Simulation summary

When Ag_Ga in zinc-blende gallium(III) arsenide (space group F-43m) (total magnetic moment 1 μB for q = -1 and 0 μB for q = -2) is calculated with HSE06 + one-dimensional multiphonon theory (remark: from an extrapolated curve; other routes probably dominate; such values missed their lab check badly, and real capture can be far faster), the direct multiphonon capture cross-section at 300 K (hole capture at charge -2) is 4.3e-20 cm², the direct multiphonon capture cross-section at 150 K (hole capture at charge -2) is 1.8e-22 cm², the direct multiphonon capture cross-section at 450 K (hole capture at charge -2) is 1.6e-18 cm², the direct multiphonon capture coefficient at 300 K (hole capture at charge -2) is 6.7e-13 cm³/s and the activation energy of the capture cross-section near 300 K (hole capture at charge -2) is 0.23 eV.